Simulation summary

Compound; Symmetry; System; Theory; Remark; Result
Sc3Cu4Ge4; Immm; crystal structure from r²SCAN, cell edges a, b, c in order of increasing length; LAK + Boltzmann transport with a constant mean free path; "the same calculation in r2SCAN missed its lab check; a component's sign depends on the scattering that is assumed; so anisotropic that a polycrystal's value can lie far from the mean"; "ordinary weak-field Hall coefficient at 295 K (negative if electron-like) (field along a) 8.00 ×10⁻¹⁰ m³/C; ordinary weak-field Hall coefficient at 295 K (negative if electron-like) (field along b) 5.23 ×10⁻¹⁰ m³/C; ordinary weak-field Hall coefficient at 295 K (negative if electron-like) (field along c) 11.6 ×10⁻¹⁰ m³/C; ordinary weak-field Hall coefficient at 295 K (negative if electron-like) (averaged over directions) 8.27 ×10⁻¹⁰ m³/C"
LuZnSn2; P4/nmm; r2SCAN structure; r²SCAN + Boltzmann transport with a constant relaxation time; this method missed its lab check on Hall coefficients for a constant mean free path; "ordinary weak-field Hall coefficient at 295 K (negative if electron-like) (field along a) 0.434 ×10⁻¹⁰ m³/C; ordinary weak-field Hall coefficient at 295 K (negative if electron-like) (field along c) 0.717 ×10⁻¹⁰ m³/C; ordinary weak-field Hall coefficient at 295 K (negative if electron-like) (averaged over directions) 0.528 ×10⁻¹⁰ m³/C"
Pd2As; P-62m; structure optimized with r2SCAN; PBEsol + Boltzmann transport with a constant mean free path; the same calculation in r2SCAN missed its lab check; "ordinary weak-field Hall coefficient at 295 K (negative if electron-like) (field along a) 0.257 ×10⁻¹⁰ m³/C; ordinary weak-field Hall coefficient at 295 K (negative if electron-like) (field along c) 1.11 ×10⁻¹⁰ m³/C; ordinary weak-field Hall coefficient at 295 K (negative if electron-like) (averaged over directions) 0.543 ×10⁻¹⁰ m³/C"
CuNbTe2; P21/m; r2SCAN structure, axes b < a < c; LAK + Boltzmann transport with a constant mean free path; "the same calculation in r2SCAN missed its lab check; so anisotropic that a polycrystal's value can lie far from the mean"; ordinary weak-field Hall coefficient at 295 K (negative if electron-like) (averaged over directions) 2.60 ×10⁻¹⁰ m³/C
4H-silver; -; structure optimized with r2SCAN; r²SCAN+SOC + Boltzmann transport with a constant relaxation time; the same calculation in r2SCAN missed its lab check on Hall coefficients for a constant mean free path; "ordinary weak-field Hall coefficient at 295 K (negative if electron-like) (field along a) -1.08 ×10⁻¹⁰ m³/C; ordinary weak-field Hall coefficient at 295 K (negative if electron-like) (field along c) -0.793 ×10⁻¹⁰ m³/C; ordinary weak-field Hall coefficient at 295 K (negative if electron-like) (averaged over directions) -0.983 ×10⁻¹⁰ m³/C"
LaAg2Si2; I4/mmm; structure optimized with r2SCAN; r²SCAN + Boltzmann transport with a constant relaxation time; this method missed its lab check on Hall coefficients for a constant mean free path; "ordinary weak-field Hall coefficient at 295 K (negative if electron-like) (field along a) 2.16 ×10⁻¹⁰ m³/C; ordinary weak-field Hall coefficient at 295 K (negative if electron-like) (field along c) -0.043 ×10⁻¹⁰ m³/C; ordinary weak-field Hall coefficient at 295 K (negative if electron-like) (averaged over directions) 1.43 ×10⁻¹⁰ m³/C"
TaPd2; Immm; axes a < b < c; r²SCAN + Boltzmann transport with electron-phonon scattering; "this method missed its lab check on Hall coefficients for a constant mean free path; so anisotropic that a polycrystal's value can lie far from the mean"; "ordinary weak-field Hall coefficient at 295 K (negative if electron-like) (field along a) 1.84 ×10⁻¹⁰ m³/C; ordinary weak-field Hall coefficient at 295 K (negative if electron-like) (field along b) 0.427 ×10⁻¹⁰ m³/C; ordinary weak-field Hall coefficient at 295 K (negative if electron-like) (field along c) 1.50 ×10⁻¹⁰ m³/C; ordinary weak-field Hall coefficient at 295 K (negative if electron-like) (averaged over directions) 1.26 ×10⁻¹⁰ m³/C; phonon-limited Hall mobility at 295 K (from the means over directions) 8.0 cm²/(V s)"
CrB-type NbB; Cmcm; r2SCAN structure, axes c < a < b; HSE06 + Boltzmann transport with a constant relaxation time; the same calculation in r2SCAN missed its lab check on Hall coefficients for a constant mean free path; "ordinary weak-field Hall coefficient at 295 K (negative if electron-like) (field along a) -5.07 ×10⁻¹⁰ m³/C; ordinary weak-field Hall coefficient at 295 K (negative if electron-like) (field along b) -4.20 ×10⁻¹⁰ m³/C; ordinary weak-field Hall coefficient at 295 K (negative if electron-like) (field along c) -9.00 ×10⁻¹⁰ m³/C; ordinary weak-field Hall coefficient at 295 K (negative if electron-like) (averaged over directions) -6.09 ×10⁻¹⁰ m³/C"